First-principles data

* amorphous Al2O3 with 7.2 OH per nm², C atom (bonded to 3 H and S) of intact adsorbed MeSO3H, coverage 0.90 per nm²: HSE06 ΔSCF on r²SCAN+rVV10 geometries (remark: its lab check passed, but had no case like this; one small patch, and a learned potential made the glass; the surface is metastable, as it has a lower form; at best metastable, as a reacted form is lower) core-level C 1s binding energy (from the vacuum level of the adsorbate-free surface, calibrated to one measured line) 291.25 eV
* clean Ru(0001), C atom (in C6H5S; bonded to 2 C and S, and to Ru of the surface) of reacted PhSH (split into C6H5S (on Ru) and H (on Ru)), coverage 0.99 per nm²: PBEsol ΔSCF on r²SCAN+rVV10 geometries (remark: its lab check passed, but had no case like this; other products may be lower) core-level C 1s binding energy (from the Fermi level, calibrated to one measured line) 284.80 eV
* NiSi(010) (clean surface, Pnma indexing, b = shortest axis), C atom (bonded to H, N and C, and to Si of the surface) of intact adsorbed pyridine, coverage 0.89 per nm²: PBEsol ΔSCF on r²SCAN+rVV10 geometries (remark: its lab check passed, but had no case like this; the thin slab distorts; the surface is metastable, as it has a lower form) core-level C 1s binding energy (from the Fermi level, calibrated to one measured line) 285.32 eV
* α-cristobalite SiO2(101) with 4.9 single silanols per nm², C atom (in C4H11NSi; bonded to 3 H and N; one of 2 alike) of the adsorbed product of the step O-SiMe2(NMe2)* + H → O-SiMe(NMe2)(CH2)* + H2 (earlier: SiMe2(NMe2)2 binds at O-H and loses NMe2 as HNMe2), coverage 0.61 per nm²: r²SCAN ΔSCF on r²SCAN+rVV10 geometries (remark: its lab check passed, but had no case like this; the product may have lower forms) core-level C 1s binding energy (from the vacuum level of the adsorbate-free surface, calibrated to one measured line) 291.21 eV
* bare Mo(110), C atom (in C4H10Al; bonded to 2 H, C and Al) of reacted AlEt3 (split into C4H10Al (on Mo) and C2H5 (on Mo)), coverage 0.89 per nm²: PBEsol ΔSCF on r²SCAN+rVV10 geometries (remark: its lab check passed, but had no case like this; other products may be lower) core-level C 1s binding energy (from the Fermi level, calibrated to one measured line) 283.68 eV
* clean Co(0001), C atom (in C4H10Al; bonded to 3 H and C; one of 2 alike) of reacted AlEt3 (split into C4H10Al (on Co) and C2H5 (on Co)), coverage 1.19 per nm²: PBEsol ΔSCF on r²SCAN+rVV10 geometries (remark: its lab check passed, but had no case like this; other products may be lower) core-level C 1s binding energy (from the Fermi level, calibrated to one measured line) 284.25 eV
* bare W(110), C atom (bonded to H, 2 C and Hf; one of 5 alike) of intact adsorbed HfCp(NMe2)3, coverage 0.88 per nm²: RPBE ΔSCF on r²SCAN+rVV10 geometries (remark: its lab check passed, but had no case like this; the hole is probably overscreened in this small cell; a charge-transfer final state, so the main line may lie higher) core-level C 1s binding energy (from the Fermi level, calibrated to one measured line) 285.13 eV
* Si(100)-(2×1) with the dangling bond of every dimer atom saturated by one Cl, C atom (bonded to H, C and N; one of 2 alike) of intact adsorbed imidazole, coverage 0.85 per nm²: HSE06 ΔSCF on r²SCAN+rVV10 geometries (remark: a bond of the surface opens; less sure, as electrons probably drifted into a level that the hole pulls down) core-level C 1s binding energy (from the vacuum level of the adsorbate-free surface, calibrated to one measured line) 291.89 eV
* gaseous trimethylsilane (SiHMe3), C atom (bonded to 3 H and Si; one of 3 alike), isolated molecule: RPBE ΔSCF on r²SCAN+rVV10 geometries core-level C 1s binding energy (from the vacuum level, calibrated to one measured line) 289.91 eV, core-level C 1s binding-energy shift (relative to C bonded to 4 H in gaseous CH4) -0.93 eV
* CoSi₂(111) without adsorbates, its outer trilayer consisting of one Co plane between two Si planes, C atom (in C2H5Zn; bonded to 2 H, C and Zn) of reacted ZnEt2 (split into C2H5Zn (on Co and Si) and C2H5 (on Si)), coverage 0.91 per nm²: RPBE ΔSCF on r²SCAN+rVV10 geometries (remark: its lab check passed, but had no case like this; other products may be lower) core-level C 1s binding energy (from the Fermi level, calibrated to one measured line) 282.68 eV
* pristine NiAl(110), C atom (bonded to 3 H and N; C-N 1.45 Å; one of 2 alike) of intact adsorbed Ti(NMe2)4, coverage 1.08 per nm²: r²SCAN ΔSCF on r²SCAN+rVV10 geometries (remark: its lab check passed, but had no case like this; the hole is probably overscreened in this small cell; a charge-transfer final state, so the main line may lie higher) core-level C 1s binding energy (from the Fermi level, calibrated to one measured line) 286.44 eV
* gaseous butanol (BuOH), C atom (bonded to 3 H and C), isolated molecule: HSE06 ΔSCF on r²SCAN+rVV10 geometries core-level C 1s binding energy (from the vacuum level, calibrated to one measured line) 290.44 eV, core-level C 1s binding-energy shift (relative to C bonded to 4 H in gaseous CH4) -0.40 eV
* clean (001) face of TiSi₂ in the C54 structure, C atom (bonded to 3 H and C; 3.4 Å above the adsorbate-free surface's top heavy atom) of intact adsorbed AlEt3, coverage 0.64 per nm²: RPBE ΔSCF on r²SCAN+rVV10 geometries (remark: its lab check passed, but had no case like this; the thin slab distorts; the surface is metastable, as it has a lower form) core-level C 1s binding energy (from the Fermi level, calibrated to one measured line) 285.06 eV
* pristine RuAl(110), C atom (in C10H8Co; bonded to 2 C and Co, and to 2 Ru of the surface; one of 2 alike) of reacted CoCp2 (split into C10H8Co (on Ru) and 2 × H (on Ru)), coverage 1.00 per nm²: r²SCAN ΔSCF on r²SCAN+rVV10 geometries (remark: its lab check passed, but had no case like this; other products may be lower) core-level C 1s binding energy (from the Fermi level, calibrated to one measured line) 284.39 eV
* 0.25 ML O(fcc)/Ir(111)-(2×2), C atom (in C6H15O3Si; bonded to 3 H and C; 2.7 Å above the adsorbate-free surface's top heavy atom) of reacted Si(OEt)4 (split into C6H15O3Si (on Ir and O) and C2H5O (on Ir)), coverage 0.98 per nm²: RPBE ΔSCF on r²SCAN+rVV10 geometries (remark: its lab check passed, but had no case like this; other products may be lower) core-level C 1s binding energy (from the Fermi level, calibrated to one measured line) 284.20 eV
* InGaZnO₄ (amorphous, bare surface), C atom (in C6H15InN; bonded to 3 H and N; one of 2 alike) of reacted (3-dimethylaminopropyl)dimethylindium (split into C6H15InN (on O) and CH3 (on In)), coverage 0.86 per nm²: PBEsol ΔSCF on r²SCAN+rVV10 geometries (remark: its lab check passed, but had no case like this; one small patch, and a learned potential made the glass; other products may be lower) core-level C 1s binding energy (from the vacuum level of the adsorbate-free surface, calibrated to one measured line) 291.56 eV
* gaseous butane, C atom (bonded to 2 H and 2 C; one of 2 alike), isolated molecule: RPBE ΔSCF on r²SCAN+rVV10 geometries core-level C 1s binding energy (from the vacuum level, calibrated to one measured line) 290.45 eV, core-level C 1s binding-energy shift (relative to C bonded to 4 H in gaseous CH4) -0.39 eV
* OH-terminated m-HfO₂(1̄11) (terminal OH: 2.3 nm⁻², bridging OH: 2.3 nm⁻²), C atom (in C12H30HfN3; bonded to 3 H and C; one of 6 alike) of the adsorbed product of the step O-H* + Hf(NEt2)4 → O-Hf(NEt2)3* + HNEt2, coverage 0.76 per nm²: r²SCAN ΔSCF on r²SCAN+rVV10 geometries (remark: its lab check passed, but had no case like this; the product may have lower forms) core-level C 1s binding energy (from the vacuum level of the adsorbate-free surface, calibrated to one measured line) 289.65 eV
* gaseous 1-methylcyclopentadiene (MeCpH), C atom (bonded to 3 C), isolated molecule: PBEsol ΔSCF on r²SCAN+rVV10 geometries core-level C 1s binding energy (from the vacuum level, calibrated to one measured line) 290.21 eV, core-level C 1s binding-energy shift (relative to C bonded to 4 H in gaseous CH4) -0.63 eV
* bare cubic TaN(100), distorted, C atom (bonded to H, O and 2 C) of intact adsorbed iPrOH, coverage 0.65 per nm²: RPBE ΔSCF on r²SCAN+rVV10 geometries (remark: its lab check passed, but had no case like this; the thin slab distorts; the surface is metastable, as it has a lower form; the slab is probably too thin, so it may be 0.4 eV off; the hole is probably overscreened in this small cell) core-level C 1s binding energy (from the Fermi level, calibrated to one measured line) 287.69 eV
* hydrogen-passivated Si₀.₅Ge₀.₅(100)-2×1 surface (one H on each dimer atom), C atom (in C2H5; bonded to 3 H and C) of reacted ZnEt2 (split into C2H5Zn (on Ge) and C2H5 (on Si)), coverage 0.82 per nm²: r²SCAN ΔSCF on r²SCAN+rVV10 geometries (remark: its lab check passed, but had no case like this; one random arrangement of the alloy; other products may be lower) core-level C 1s binding energy (from the vacuum level of the adsorbate-free surface, calibrated to one measured line) 289.73 eV